Calculated properties

Q: What does r²SCAN give for AgRbCsSb (P2_1/m)?
A: The lattice parameter a is 6.711 Å, the b is 6.650 Å, the c-axis length is 7.518 Å, the ρ_calc is 4.631 g cm⁻³, the mean nearest-neighbour (NN) spacing is 3.251 Å and the β (conventional cell) is 106.7 °.